Relaxed structures from a DFT study of interstitial Ni at the P core of the 30° Shockley partial in InP (F-43m)

They can include metastable forms and reference structures, such as a clean host or a free molecule. Learned potentials proposed many of the starting structures, and made any amorphous part.

The defect in the perfect supercell (In288NiP288, charge +1, net moment 1 μB), relaxed in r2SCAN:
577
Lattice="21.7031 -20.4618 0 21.7031 20.4618 0 0 0 16.707" pbc="T T T"
P 21.702 -17.905 -0.001
In 24.114 -17.055 0
P 16.881 -14.488 -0.001
P 24.113 -14.496 0
In 19.294 -13.638 -0.001
In 26.523 -13.649 0
P 12.057 -11.079 -0.001
P 19.294 -11.081 0
P 26.524 -11.088 0.001
In 28.937 -10.258 0.001
In 14.47 -10.229 -0.001
In 21.704 -10.23 0
P 14.47 -7.672 0
P 21.705 -7.673 0
P 28.892 -7.691 0.008
In 9.644 -6.822 -0.001
In 16.882 -6.822 0
In 24.113 -6.818 0
P 9.644 -4.266 -0.001
P 16.881 -4.265 0
P 24.113 -4.261 0
P 31.328 -4.197 -0.001
In 4.82 -3.414 -0.001
In 12.056 -3.416 0
In 19.292 -3.412 0
In 26.519 -3.403 0
In 33.759 -3.4 0.001
P 4.818 -0.858 -0.001
P 12.057 -0.859 0
P 19.293 -0.855 0
P 40.992 -0.851 -0.001
P 26.525 -0.848 0
P 33.76 -0.845 0
In 0.001 0 -0.001
In 7.231 -0.01 0
In 14.469 -0.011 0
In 21.702 -0.001 0
In 28.93 0.015 0
In 36.171 0.016 -0.001
P 7.228 2.547 0
P 14.47 2.547 0
P 21.703 2.557 0
P 28.936 2.569 0
P 36.172 2.569 -0.001
In 9.641 3.388 0
In 16.881 3.398 0
In 24.113 3.411 0
In 31.348 3.421 0
In 38.586 3.418 -0.001
P 9.639 5.946 0
P 16.881 5.958 0
P 24.114 5.968 -0.001
P 31.349 5.975 -0.001
In 12.057 6.766 -0.001
In 19.292 6.813 -0.001
In 26.525 6.822 -0.001
In 33.761 6.827 -0.001
P 12.057 9.325 0
P 19.29 9.373 -0.002
P 26.524 9.379 -0.001
In 14.469 10.17 0.002
In 21.703 10.227 -0.002
In 28.936 10.232 -0.001
P 14.391 12.745 0.005
P 28.934 12.789 -0.001
In 24.109 13.64 -0.001
P 24.109 16.196 -0.001
Ni 33.725 -7.682 0.06
P 32.591 -7.719 2.018
In 20.502 -17.046 2.088
P 20.499 -14.49 2.088
P 27.726 -14.503 2.089
In 15.676 -13.636 2.088
In 22.91 -13.641 2.089
P 15.676 -11.08 2.088
P 22.91 -11.083 2.089
P 30.135 -11.104 2.091
In 10.851 -10.229 2.088
In 18.088 -10.23 2.088
In 25.319 -10.233 2.091
P 10.851 -7.672 2.088
P 18.088 -7.673 2.089
P 25.313 -7.675 2.093
In 13.263 -6.822 2.088
In 20.499 -6.82 2.09
In 27.712 -6.811 2.106
P 6.025 -4.265 2.087
P 13.263 -4.265 2.088
P 20.498 -4.264 2.089
P 27.726 -4.257 2.091
P 34.977 -4.197 2.105
In 8.438 -3.416 2.088
In 15.675 -3.415 2.089
In 22.907 -3.409 2.09
In 30.121 -3.376 2.103
In 37.4 -3.368 2.1
P 1.202 -0.855 2.088
P 8.437 -0.858 2.088
P 15.675 -0.858 2.089
P 22.909 -0.852 2.089
P 30.14 -0.828 2.092
P 37.383 -0.823 2.089
In 3.615 -0.005 2.088
In 10.85 -0.012 2.089
In 18.086 -0.006 2.089
In 25.318 0.004 2.09
In 32.554 0.015 2.088
In 39.8 0.016 2.089
P 10.85 2.546 2.089
P 3.613 2.553 2.088
P 18.087 2.553 2.089
P 25.32 2.56 2.089
P 32.555 2.569 2.088
P 39.792 2.569 2.088
In 6.025 3.4 2.088
In 13.264 3.388 2.091
In 20.497 3.407 2.088
In 27.729 3.417 2.089
In 34.967 3.421 2.088
P 13.265 5.946 2.093
P 20.497 5.965 2.088
P 27.731 5.972 2.088
P 34.967 5.976 2.088
In 8.436 6.795 2.089
In 15.676 6.796 2.09
In 22.909 6.819 2.088
In 30.142 6.826 2.088
P 15.677 9.358 2.094
P 22.907 9.377 2.087
P 30.142 9.382 2.088
In 10.848 10.164 2.09
In 18.085 10.223 2.084
In 25.319 10.23 2.087
P 18.049 12.786 2.07
P 25.314 12.787 2.086
In 20.478 13.64 2.077
In 27.728 13.64 2.087
P 20.489 16.197 2.087
In 22.906 17.05 2.087
In 35.067 -6.717 2.179
P 21.704 -17.902 4.176
In 24.115 -17.052 4.177
P 16.882 -14.488 4.177
P 24.115 -14.494 4.177
In 19.294 -13.638 4.177
In 26.526 -13.646 4.178
P 12.058 -11.079 4.176
P 19.294 -11.081 4.177
P 26.528 -11.085 4.177
In 14.47 -10.229 4.177
In 21.704 -10.231 4.178
In 28.938 -10.24 4.18
P 14.47 -7.672 4.177
P 21.704 -7.673 4.179
P 28.962 -7.678 4.163
In 9.644 -6.822 4.176
In 16.883 -6.822 4.178
In 24.112 -6.819 4.183
In 31.366 -6.803 4.161
P 9.644 -4.265 4.176
P 16.882 -4.265 4.178
P 24.114 -4.262 4.179
P 31.358 -4.252 4.165
P 38.586 -4.257 4.179
In 4.82 -3.413 4.175
In 12.056 -3.416 4.177
In 19.292 -3.413 4.178
In 26.52 -3.404 4.183
In 33.76 -3.373 4.201
P 4.82 -0.856 4.176
P 12.057 -0.858 4.177
P 19.293 -0.855 4.178
P 26.526 -0.849 4.179
P 33.761 -0.827 4.181
P 40.996 -0.848 4.177
In 0.003 0.003 4.177
In 7.232 -0.007 4.176
In 14.469 -0.01 4.178
In 21.703 -0.001 4.178
In 28.932 0.014 4.184
In 36.176 0.019 4.182
P 14.471 2.547 4.18
P 7.232 2.552 4.177
P 21.703 2.557 4.177
P 28.936 2.567 4.179
P 36.173 2.571 4.177
In 9.644 3.397 4.177
In 16.881 3.4 4.178
In 24.114 3.411 4.177
In 31.348 3.419 4.177
In 38.587 3.419 4.177
P 9.644 5.957 4.179
P 16.882 5.96 4.18
P 24.114 5.968 4.176
P 31.349 5.974 4.176
In 12.057 6.795 4.179
In 19.292 6.817 4.175
In 26.525 6.823 4.177
In 33.76 6.827 4.177
P 12.058 9.359 4.184
P 19.288 9.378 4.173
P 26.524 9.38 4.176
In 14.467 10.204 4.175
In 21.702 10.23 4.174
In 28.936 10.233 4.176
P 14.482 12.771 4.216
P 21.687 12.789 4.166
P 28.934 12.789 4.175
In 16.894 13.649 4.182
In 24.105 13.641 4.17
P 24.109 16.198 4.175
In 19.298 17.059 4.178
In 20.5 -17.048 6.265
P 20.499 -14.491 6.265
P 27.731 -14.497 6.266
In 15.676 -13.636 6.265
In 22.91 -13.641 6.265
P 15.676 -11.08 6.265
P 22.912 -11.083 6.265
P 30.144 -11.09 6.266
In 10.851 -10.228 6.264
In 18.088 -10.23 6.266
In 25.322 -10.232 6.266
P 10.85 -7.672 6.265
P 18.09 -7.673 6.267
P 25.336 -7.674 6.262
P 32.561 -7.678 6.25
In 13.262 -6.822 6.265
In 20.502 -6.821 6.269
In 27.748 -6.821 6.262
In 34.964 -6.809 6.287
P 6.025 -4.264 6.264
P 13.263 -4.265 6.265
P 20.5 -4.264 6.267
P 27.737 -4.265 6.264
P 34.971 -4.255 6.27
In 8.438 -3.414 6.264
In 15.675 -3.415 6.266
In 22.909 -3.41 6.268
In 30.144 -3.41 6.266
In 37.383 -3.398 6.268
P 1.206 -0.851 6.265
P 8.438 -0.856 6.265
P 15.676 -0.858 6.266
P 22.909 -0.853 6.266
P 30.146 -0.853 6.264
P 37.38 -0.844 6.265
In 3.618 -0.001 6.265
In 10.851 -0.007 6.265
In 18.086 -0.005 6.266
In 25.318 0.002 6.268
In 32.551 0.017 6.271
In 39.793 0.008 6.265
P 3.617 2.557 6.265
P 10.851 2.551 6.266
P 18.087 2.553 6.266
P 25.32 2.559 6.266
P 32.554 2.57 6.267
P 39.791 2.563 6.265
In 6.028 3.405 6.265
In 13.263 3.399 6.267
In 20.497 3.409 6.265
In 27.729 3.416 6.268
In 34.966 3.421 6.266
P 13.265 5.959 6.269
P 20.496 5.968 6.264
P 27.73 5.972 6.266
P 34.967 5.976 6.265
In 8.439 6.811 6.266
In 15.675 6.812 6.266
In 22.908 6.821 6.264
In 30.141 6.826 6.264
P 15.675 9.374 6.267
P 22.905 9.379 6.263
P 30.141 9.382 6.264
In 10.849 10.221 6.266
In 18.087 10.227 6.263
In 25.318 10.233 6.263
P 18.09 12.787 6.265
P 25.312 12.79 6.26
In 20.502 13.644 6.263
In 27.727 13.641 6.262
P 20.498 16.201 6.265
In 22.911 17.054 6.264
In 31.35 -6.821 8.35
P 21.704 -17.902 8.353
In 24.116 -17.052 8.353
P 16.882 -14.489 8.353
P 24.115 -14.494 8.353
In 19.294 -13.638 8.353
In 26.526 -13.645 8.354
P 12.057 -11.079 8.353
P 19.296 -11.081 8.354
P 26.528 -11.086 8.354
In 14.469 -10.229 8.353
In 21.707 -10.23 8.354
In 28.937 -10.238 8.354
P 14.469 -7.673 8.353
P 21.718 -7.672 8.355
P 28.946 -7.679 8.356
In 9.642 -6.821 8.352
In 16.881 -6.822 8.354
In 24.131 -6.821 8.356
P 9.644 -4.264 8.353
P 16.882 -4.266 8.354
P 24.121 -4.264 8.354
P 31.355 -4.265 8.353
P 38.587 -4.258 8.352
In 4.823 -3.411 8.353
In 12.056 -3.415 8.353
In 19.292 -3.412 8.354
In 26.53 -3.412 8.355
In 33.761 -3.397 8.355
P 4.822 -0.853 8.353
P 12.057 -0.857 8.353
P 19.293 -0.855 8.354
P 26.529 -0.855 8.354
P 33.761 -0.843 8.354
P 40.996 -0.849 8.352
In 0.003 0.003 8.353
In 7.234 -0.004 8.353
In 14.469 -0.008 8.354
In 21.702 0 8.354
In 28.937 0.001 8.353
In 36.173 0.011 8.353
P 7.234 2.555 8.353
P 14.47 2.551 8.354
P 21.703 2.558 8.353
P 28.938 2.558 8.353
P 36.173 2.566 8.353
In 9.646 3.403 8.354
In 16.88 3.404 8.353
In 24.113 3.412 8.353
In 31.345 3.422 8.353
In 38.586 3.417 8.353
P 9.646 5.963 8.354
P 16.881 5.964 8.354
P 24.113 5.97 8.352
P 31.347 5.976 8.353
In 12.056 6.812 8.353
In 19.292 6.818 8.352
In 26.524 6.825 8.352
In 33.76 6.827 8.353
P 12.057 9.375 8.354
P 19.29 9.377 8.352
P 26.523 9.382 8.352
In 14.468 10.225 8.354
In 21.703 10.23 8.352
In 28.935 10.234 8.352
P 14.476 12.786 8.356
P 21.703 12.788 8.351
P 28.932 12.79 8.352
In 16.886 13.648 8.35
In 24.115 13.642 8.352
P 24.114 16.199 8.352
In 19.297 17.058 8.352
In 20.5 -17.048 10.441
P 20.5 -14.491 10.441
P 27.732 -14.497 10.442
In 15.676 -13.636 10.441
In 22.911 -13.64 10.442
P 15.677 -11.08 10.441
P 22.913 -11.082 10.442
P 30.144 -11.09 10.442
In 10.85 -10.228 10.441
In 18.088 -10.229 10.441
In 25.323 -10.232 10.442
P 10.849 -7.672 10.441
P 18.091 -7.673 10.441
P 25.34 -7.673 10.449
P 32.565 -7.679 10.447
In 13.262 -6.822 10.441
In 20.502 -6.821 10.439
In 34.969 -6.811 10.429
P 6.026 -4.264 10.441
P 13.263 -4.265 10.441
P 20.5 -4.264 10.441
P 27.738 -4.265 10.446
P 34.971 -4.256 10.439
In 8.439 -3.413 10.441
In 15.675 -3.415 10.441
In 22.909 -3.409 10.44
In 30.144 -3.409 10.439
In 37.383 -3.398 10.436
P 1.206 -0.851 10.441
P 8.439 -0.856 10.441
P 15.676 -0.858 10.441
P 22.909 -0.853 10.441
P 30.146 -0.852 10.443
P 37.38 -0.844 10.44
In 3.618 -0.001 10.441
In 10.851 -0.007 10.441
In 18.086 -0.005 10.441
In 25.318 0.002 10.44
In 32.552 0.017 10.437
In 39.793 0.008 10.44
P 3.617 2.557 10.441
P 10.852 2.552 10.441
P 18.087 2.553 10.441
P 25.32 2.559 10.44
P 32.554 2.57 10.44
P 39.791 2.563 10.441
In 6.029 3.406 10.442
In 13.263 3.4 10.44
In 20.497 3.409 10.441
In 27.729 3.417 10.438
In 34.966 3.421 10.439
P 13.264 5.96 10.439
P 20.497 5.967 10.441
P 27.73 5.972 10.44
P 34.967 5.976 10.441
In 8.439 6.811 10.442
In 15.675 6.812 10.441
In 22.908 6.821 10.441
In 30.141 6.826 10.441
P 15.674 9.374 10.441
P 22.906 9.379 10.441
P 30.141 9.382 10.441
In 10.85 10.22 10.441
In 18.087 10.228 10.44
In 25.318 10.232 10.441
P 18.089 12.787 10.435
P 25.314 12.79 10.443
In 20.501 13.644 10.439
In 27.728 13.641 10.442
P 20.498 16.201 10.44
In 22.912 17.054 10.44
In 27.753 -6.822 10.453
P 21.704 -17.902 12.529
In 24.116 -17.052 12.529
P 16.882 -14.487 12.529
P 24.116 -14.493 12.53
In 19.294 -13.638 12.529
In 26.527 -13.645 12.53
P 12.057 -11.079 12.529
P 19.295 -11.081 12.53
P 26.53 -11.084 12.531
In 14.47 -10.229 12.529
In 21.705 -10.23 12.53
In 28.94 -10.239 12.529
P 14.47 -7.672 12.529
P 21.706 -7.673 12.529
In 9.644 -6.822 12.53
In 16.882 -6.822 12.529
In 24.114 -6.819 12.526
In 31.38 -6.795 12.533
P 9.644 -4.265 12.53
P 16.882 -4.265 12.53
P 24.115 -4.262 12.53
P 38.586 -4.257 12.524
P 31.36 -4.247 12.542
In 4.821 -3.413 12.53
In 12.056 -3.416 12.53
In 19.292 -3.412 12.529
In 26.521 -3.405 12.527
In 33.763 -3.373 12.508
P 4.82 -0.855 12.53
P 12.057 -0.858 12.529
P 19.293 -0.855 12.53
P 26.526 -0.849 12.529
P 33.762 -0.826 12.527
P 40.996 -0.848 12.528
In 0.003 0.003 12.528
In 7.233 -0.006 12.53
In 14.469 -0.01 12.528
In 21.702 -0.001 12.529
In 28.931 0.015 12.521
In 36.177 0.019 12.524
P 14.471 2.547 12.526
P 7.232 2.552 12.53
P 21.703 2.557 12.529
P 28.936 2.568 12.527
P 36.173 2.572 12.528
In 9.645 3.397 12.53
In 16.881 3.401 12.528
In 24.114 3.411 12.529
In 31.348 3.419 12.529
In 38.587 3.419 12.528
P 9.645 5.957 12.529
P 16.882 5.96 12.527
P 24.114 5.968 12.529
P 31.349 5.975 12.529
In 12.057 6.798 12.528
In 19.292 6.816 12.53
In 26.525 6.823 12.529
In 33.76 6.827 12.529
P 12.058 9.362 12.525
P 19.29 9.377 12.529
P 26.524 9.38 12.529
In 14.467 10.207 12.532
In 21.703 10.23 12.53
In 28.936 10.233 12.529
P 14.481 12.773 12.507
P 21.693 12.788 12.532
P 28.934 12.789 12.53
In 16.893 13.65 12.518
In 24.109 13.641 12.531
P 24.11 16.198 12.53
In 19.298 17.059 12.526
P 28.975 -7.676 12.552
In 35.022 -6.729 14.534
In 20.502 -17.046 14.618
P 20.499 -14.49 14.618
P 27.727 -14.502 14.619
In 15.676 -13.636 14.618
In 22.91 -13.641 14.618
P 15.676 -11.08 14.618
P 22.911 -11.083 14.619
P 30.136 -11.104 14.618
In 10.851 -10.229 14.618
In 18.088 -10.229 14.618
In 25.32 -10.233 14.617
P 10.851 -7.672 14.618
P 18.088 -7.673 14.618
P 25.318 -7.675 14.617
In 13.263 -6.822 14.618
In 20.499 -6.82 14.618
In 27.719 -6.813 14.609
P 6.025 -4.265 14.618
P 13.263 -4.265 14.618
P 20.498 -4.263 14.618
P 27.728 -4.258 14.618
P 34.974 -4.205 14.607
In 8.438 -3.415 14.618
In 15.675 -3.415 14.618
In 22.907 -3.409 14.618
In 30.121 -3.371 14.605
In 37.397 -3.373 14.604
P 1.202 -0.855 14.617
P 8.437 -0.858 14.618
P 15.675 -0.858 14.618
P 22.909 -0.852 14.618
P 30.14 -0.825 14.614
P 37.381 -0.826 14.616
In 3.615 -0.004 14.618
In 10.85 -0.011 14.618
In 18.086 -0.006 14.618
In 25.318 0.004 14.617
In 32.555 0.016 14.619
In 39.798 0.014 14.616
P 10.85 2.547 14.618
P 3.614 2.554 14.618
P 18.087 2.553 14.618
P 25.32 2.56 14.618
P 32.555 2.569 14.619
P 39.792 2.568 14.618
In 6.025 3.4 14.618
In 13.264 3.388 14.615
In 20.497 3.407 14.618
In 27.729 3.417 14.617
In 34.967 3.422 14.617
P 13.266 5.946 14.612
P 20.497 5.965 14.617
P 27.731 5.972 14.617
P 34.967 5.976 14.618
In 8.436 6.795 14.619
In 15.676 6.797 14.616
In 22.909 6.819 14.618
In 30.142 6.826 14.618
P 15.677 9.36 14.615
P 22.907 9.377 14.617
P 30.142 9.382 14.617
In 10.847 10.171 14.619
In 18.086 10.22 14.619
In 25.319 10.23 14.617
P 18.064 12.783 14.618
P 25.314 12.788 14.618
In 20.488 13.641 14.621
In 27.728 13.64 14.618
P 20.491 16.197 14.617
In 22.907 17.051 14.618
P 32.585 -7.715 14.692
In 31.214 -6.718 16.672
P 38.566 -4.244 16.705
P 21.692 12.785 16.705
In 16.863 13.672 16.688
In 19.294 17.055 16.705
